Simulation summary

* CsB2F7 [P1]: r2SCAN0 computed least direct gap 11.61 eV, density 2.85 g/cm³, energy above competing phases -6 meV/atom
* Fe3KO5 [R32]: PBE+U density 4.37 g/cm³
* Fe6Ge4Li [R-3m]: r2SCAN net moment 0.0 μB/atom
* Ge2O6Si [P2/m]: r2SCAN+rVV10 density 5.14 g/cm³, energy above competing phases 112 meV/atom, cohesive energy 5.51 eV/atom